Crystal	System	Functional	Remark	Energy cost of releasing the etch product from the surface into the gas phase [eV]
(101)-oriented ZnF$_2$ surface	reaction Zn(acac)2* → Zn vacancy + Zn(acac)2(g) at a top Zn atom (originally bonded to 5 F), 1.32 nm² cell	HSE06-D3(BJ)//r2SCAN+rVV10	not checked against measurements; a state may be metastable	3.01
amorphous AlF$_3$	reaction Al(CO)* + 3 F* → Al vacancy + AlF3(CO)(g) at a top Al atom (originally bonded to 5 F), 1.39 nm² cell	r2SCAN+rVV10	not checked against measurements; a state may be metastable; one site of one small amorphous model	3.77
YF$_3$(010) with one added YF$_3$ unit	reaction Y(CH3)3* → Y(CH3)3(g) at the added Y atom (originally bonded to 6 F), 1.66 nm² cell	HSE06-D3(BJ)//r2SCAN+rVV10	not checked against measurements	2.61
fluorinated m-ZrO$_2$($\bar{1}$11) with 18.0 F/nm²	reaction ZrCl4* → Zr vacancy + ZrCl4(g) at a top Zr atom (originally bonded to 6 F; already out on the surface, 6.4 Å from its lattice site), in a rebuilt form of the surface, 1.33 nm² cell	ωB97M-V//r2SCAN+rVV10	not checked against measurements; a state may be metastable; the surface has many rebuilt forms, and lower ones may exist; the surface is metastable, as it has a lower form	2.18
sixfold-coordinated site on ScF$_3$(100)	reaction ScBr2* + F* → Sc vacancy + ScFBr2(g) at a top Sc atom (originally bonded to 6 F), 1.62 nm² cell	ωB97M-V//r2SCAN+rVV10	not checked against measurements; includes a rearrangement of the surface; the vacancy's form may be peculiar to r2SCAN+rVV10	4.89
(01$\bar{1}$2)-oriented InF$_3$ surface	reaction In(DME)* + 3 F* → In vacancy + InF3(DME)(g) (DME = 1,2-dimethoxyethane) at a top In atom (originally bonded to 6 F), 1.17 nm² cell	RPBE//r2SCAN+rVV10	not checked against measurements	2.21
(111)-oriented BaF$_2$ surface	reaction Ba(OCH3)2* → Ba vacancy + Ba(OCH3)2(g) at a top Ba atom (originally bonded to 7 F), 1.48 nm² cell	ωB97M-V//r2SCAN+rVV10	not checked against measurements	5.91
δ-ZnCl$_2$(100) surface	reaction Zn(OH)2* → Zn vacancy + Zn(OH)2(g) at a top Zn atom (originally bonded to 4 Cl), 1.82 nm² cell	RPBE//r2SCAN+rVV10	not checked against measurements; a state may be metastable	2.29
GaF3(01-12) at its sixfold site	reaction Ga(acac)2* + F* → Ga vacancy + GaF(acac)2(g) at a top Ga atom (originally bonded to 6 F), 2.01 nm² cell	rev-vdW-DF2//r2SCAN+rVV10	not checked against measurements; a state may be metastable	3.98
(10$\bar{1}$0)-oriented LaCl$_3$ surface	reaction La(PEt3)2* + 3 Cl* → La vacancy + LaCl3(PEt3)2(g) at a top La atom (originally bonded to 8 Cl), 1.96 nm² cell	ωB97M-V//r2SCAN+rVV10	not checked against measurements; a state may be metastable	4.94
(110)-oriented MgF$_2$ surface	reaction Mg(tfac)2* → Mg vacancy + Mg(tfac)2(g) (tfac = trifluoroacetylacetonate) at a top Mg atom (originally bonded to 5 F), 1.58 nm² cell	r2SCAN+rVV10	not checked against measurements; a state may be metastable	4.61
(001)-oriented CuCl$_2$ surface	reaction Cu(SCH3)* + Cl* → Cu vacancy + CuCl(SCH3)(g) at a top Cu atom (originally bonded to 4 Cl), 1.67 nm² cell	rev-vdW-DF2//r2SCAN+rVV10	not checked against measurements; a lower magnetic state may exist; its electronic state is in doubt	2.93
amorphous ZrF$_4$	reaction Zr(PMe3)2* + 4 F* → Zr vacancy + ZrF4(PMe3)2(g) at a top Zr atom (originally bonded to 6 F), 1.39 nm² cell	RPBE//r2SCAN+rVV10	not checked against measurements; a state may be metastable; one site of one small amorphous model	0.40
(001)-oriented SnF$_4$ surface	reaction Sn(NH3)2* + 4 F* → Sn vacancy + SnF4(NH3)2(g) at a top Sn atom (originally bonded to 6 F), 1.65 nm² cell	r2SCAN+rVV10	not checked against measurements	4.50
bare alpha-Al$_2$O$_3$(0001)	reaction AlCl3(CH3CN)* + 3 H* (on O) → Al vacancy holding 3 H + AlCl3(CH3CN)(g) at a top Al atom (originally bonded to 3 O), 1.37 nm² cell	HSE06-D3(BJ)//r2SCAN+rVV10	not checked against measurements; a state may be metastable	3.15
Ni(111) + adatom	reaction Ni(CO)3* → Ni(CO)3(g) at the added Ni atom (originally bonded to 3 Ni), 1.30 nm² cell	RPBE//r2SCAN+rVV10	not checked against measurements; a ligand lies nearer to the terrace than to the adatom; a state may be metastable	1.01